HfCp2Cl2 adsorbed on Si(100)-(2×1), with one H on each dimer atom, coverage 0.85 per nm², intact by r2SCAN+rVV10 → E_def(surface) 0.01 eV, adsorbate distortion energy 0.02 eV, E_int between the deformed adsorbate and surface -0.55 eV, adsorption energy contribution from nonlocal vdW correlation -0.46 eV
gas-phase DEA channel SnO(OH)2 + e⁻ → SnO(OH) + OH⁻ by CCSD(T)//ωB97X-D3(BJ) (remark: not checked against measurements) → thermochemical threshold at 0 K 1.36 eV
bare Ru(0001), C atom (in C12H10Mo; bonded to H and 2 C, and to Ru of the surface) of reacted Mo(C6H6)2 (split into C12H10Mo (on Ru) and 2 × H (on Ru)), coverage 0.99 per nm² by r2SCAN on r2SCAN+rVV10 geometries (remark: other products may be lower) → Bader effective charge of carbon in the ground state -0.09 e, net Bader charge of the core-ionized carbon atom, core-hole charge included -1.19 e, increase in the adsorbate's Bader electron population with the core hole (an overestimate of the charge transfer) 0.89
the reaction SiHI3* → SiI3* + H* on Si-terminated Mo3Si(110) by harmonic transition-state theory on r2SCAN+rVV10//rev-vdW-DF2 (remark: the same calculation in rev-vdW-DF2 missed its lab check on barriers; it probably has a faster way to split; only an estimate, as no saddle converged) → log10(k1/s⁻¹), forward step, T = 200 °C 1.6, log10(k1/s⁻¹), forward step, T = 300 °C 3.6, log10(k1/s⁻¹), forward step, T = 400 °C 5.0, log₁₀(k_−1/s⁻¹), reverse step, per site with θ = 1 for each reacting adsorbate, T = 300 °C 2.4, log10 of the reaction probability per gas-surface collision at 300 °C 0.0
wurtzite ZnO (P63mc), Ni on Zn's site, charge +1, 3 unpaired electrons, no free-carrier scattering, 1e20 defects/cm³, averaged over directions by PBEsol (partly with r2SCAN force constants) + T-matrix and Boltzmann transport (remark: the same calculation in r2SCAN missed its lab check on dopants that give free carriers; the defect's scattering is probably a little low; leaves out scattering by the defect's spin or reorientation) → κ_lat at room temperature with the defect modeled as a pure force-constant perturbation 43.4 W/m-K
aqueous [MnO2(OH)2], tetrahedral, doublet by B3LYP-D4/C-PCM with no outer waters → harmonic frequency of the highest-energy normal mode 3689 cm^-1
amorphous form of InGaZnO4, O atom (bonded to 2 In, 1 Ga and 1 Zn; 3.35 Å from the defect) at an O vacancy holding one H (charge +1; as H on metal; the missing O was bonded to 3 In and 1 Ga; nearest metals In at 2.2 Å, Ga at 2.3 Å, In at 2.3 Å, In at 2.7 Å and Ga at 3.6 Å) by HSE06 on r2SCAN geometries (remark: such values missed their lab check; a learned potential made the glass) → oxygen-17 quadrupolar coupling C_Q -2.22 MHz
Mo-for-B substitution in a suspended h-BN monolayer by rev-vdW-DF2 (remark: the electrons may not be bound; such values missed their lab check) → E(0/−) - E_VBM 4.36 eV, ε(0/-1) − E_vac -1.61 eV
NCCN(a) → CCN(a) + N(a) on the Rh(111) facet by harmonic transition-state theory on optB88-vdW//rev-vdW-DF2 (remark: the same calculation in rev-vdW-DF2 missed its lab check on barriers) → log10(k1/s⁻¹), forward step, T = 200 °C 4.7, log10(k1/s⁻¹), forward step, T = 300 °C 6.2, log10(k1/s⁻¹), forward step, T = 400 °C 7.2, log₁₀(k_−1/s⁻¹), reverse step, per site with θ = 1 for each reacting adsorbate, T = 300 °C -2.1
Ge-H scission by OH⁻ (aq., Ge(SiH3)2(OH)-H cluster for SiGe), 3 additional explicit H₂O, etchant at 1 mol L⁻¹, associative reaction path by ωB97M-V/SMD//B3LYP-D4 (remark: this method missed its lab check; no saddle was found, so a constrained structure stands in for it) → Eel(TS2, Ge–H cleavage) − Eel(separated reactants) 33.5 kJ/mol
cubic nickel monoaluminide (Pm-3m, #221), freestanding 0.94-nm-diameter nanowire oriented along the [110] direction, 24 atoms/cell, cell formula Al12Ni12 by r2SCAN → N_broken/N_bulk for bonds no longer than 2.97 Å in the ideal cut 27 %, ratio of undercoordinated to total atoms Nuc/N_tot for the ideal bulk truncation 75 %
amorphous In-Ga-Zn oxide (In:Ga:Zn = 4:1:1), In atom (bonded to 5 O; 3.65 Å from the defect) at interstitial H (charge -1; as a hydroxyl; nearest metals In at 2.4 Å, Zn at 2.5 Å, In at 2.5 Å, In at 2.8 Å and In at 2.9 Å) by r2SCAN (remark: not checked against measurements; a learned potential made the glass; metals trap two of the electrons, and in HSE06 such forms are almost never as stable as charge +1; includes a lasting rearrangement of the glass; without the cell's charged background, about 0.2 eV higher per unit of positive charge; with the core hole its sign may differ) → initial-state In 1s core-level binding energy shift relative to the In average in the defect-free film -0.04 eV, In 1s binding energy shift without final-state effects, relative to the same atom in the absence of the defect 0.00 eV